Calculated properties

PBEsol predicts that a thin film exposing the (110) face of MoPdV2 (ca. 11 Å thick, outermost palladium exchanged for platinum) has a work function Φ of 4.72 eV.

LAK predicts that hP16-tungsten triboride has an electronic density of states near the Fermi level (within about 0.4 eV) of 0.081 states/eV per atom.

HISS predicts that Sc2Rh4Cu2B (space group I4/mmm) has an electronic density of states near the Fermi level (within about 0.4 eV) of 0.180 states/eV per atom.

PET-MAD-S 1.6 (machine-learned potential) gives BrC4IK2N4 (space group C2/m, #12) (remark: doubtful: the cell and its end members may not have kept one structure) an excess enthalpy over a mechanical mixture of C2/m KC2N2I and C2/m KC2N2Br of -0.037 meV/atom.

optPBE-vdW gives the (110) surface of MnAu2Zn (space group Fm-3m) (8.9 Å film) a work function Φ of 4.71 eV.

HSEsol gives the neutral Y vacancy (site 2 of 2) in BiC2SnY4 (space group P-6m2, #187) (periodic cell with 32 atoms) (remark: doubtful) an electronic density of states near the Fermi level (within about 0.4 eV) of 0.320 states/eV per atom.

HSE06 gives F4MgMn (space group C2/c, #15) a net spin moment of 0.83 Bohr magnetons per atom.

PBEsol gives a neutral O interstitial in LaIrSbO6 (space group P312) (27-atom cell, from the pure elements) a formation enthalpy of 0.96 eV.

r2SCAN gives MgNi2O4 (space group Cmcm, #63) a cell length a of 2.856 Å, a cell length b of 9.323 Å and a lattice constant c of 9.267 Å.

r2SCAN+SOC gives the (1 0 0) surface of AlAuTa2 (space group I4/mmm, #139) (5.8 Å thick) a work function Φ of 4.18 eV.

r2SCAN predicts that the (11-20) surface of CoPt3 (space group R-3m, #166) (4.1 Å thick) has a net spin moment of 1.00 Bohr magnetons per atom.

WC gives Mn8Nb2TiZr (space group P3m1, #156) an electronic density of states near the Fermi level (within about 0.4 eV) of 1.435 states/eV per atom.

r2SCAN+rVV10 predicts that a neutral Ni-on-Ir antisite in IrMgNi2O6 (space group R3, #146) (supercell size: 40 atoms, reference: pure elements) (remark: doubtful: it includes the strain energy of another functional's geometry) has a formation enthalpy of 0.19 eV.

r2SCAN+D3(BJ)-ATM gives the neutral S vacancy (site 2 of 2) in a sheet of Br2S2Zr (periodic cell with 30 atoms) a computed largest eigenvalue gap in the neighborhood of the Fermi level of 1.881 eV and a computed occupied-unoccupied gap of 1.881 eV.

PET-MAD-S 1.6 (machine-learned potential) gives PdBiAs (space group P213) a lowest optical phonon frequency at Γ (imaginary shown as negative) of 48.52 cm^-1.

r2SCAN gives a neutral O interstitial in W2CrTeO12 (space group P1) (32-atom cell) a net spin magnetization integrated over the cell of 2 μ_B and a largest local spin magnetic moment μ_spin of 0.818 μ_B.

r2SCAN+rVV10 predicts that Hf at the Ni position in ilmenite nickel titanate (space group R-3, #148) (substitution level 1/8) (remark: not the ground state) has a net spin magnetization integrated over the cell of 12 μ_B and a largest local spin magnetic moment μ_spin of 1.600 μ_B.

LDA+U gives the (1 1 0) surface of O8Pb2Ti3 (space group C2/m, #12) (5.3 Å thick) (remark: doubtful: it includes the strain energy of another functional's geometry) a surface energy γ of 0.90 J/m2.

PBEsol gives the (11-20) surface of LaAuO (space group R-3m) (10.1 Å film) an ionisation energy of 3.63 eV.

PBEsol predicts that the (0 0 1) surface of GePtSc (space group Pnma, #62) (11.1 Å thick) has a computed band gap of 0.00 eV.

BLYP predicts that Au at the Ir position in Ir3Zr5 (space group P6_3/mcm, #193) (dopant: Au, 8.33%) has an electronic density of states near the Fermi level (within about 0.4 eV) of 0.913 states/eV per atom.

PBEsol predicts that the (101) surface of Zr5Te4 (space group I4/m) (14.3 Å film) has an electronic density of states near the Fermi level (within about 0.2 eV) of 0.786 states/eV per atom.

PBEsol gives a thin film exposing the (110) face of Al2FeMn (ca. 8 Å thick, outermost iron exchanged for cobalt) an electronic density of states near the Fermi level (within about 0.2 eV) of 0.771 states/eV per atom, a spin polarization ratio near the Fermi energy of -46.61 % and a largest local spin magnetic moment μ_spin of 2.932 μ_B.

r2SCAN predicts that Au at the Pd position (next to 10 Pd and 2 V) in Pd8V (space group I4/mmm, #139) (substitution level 1/24) has a ΔE_sub of 0.06 eV.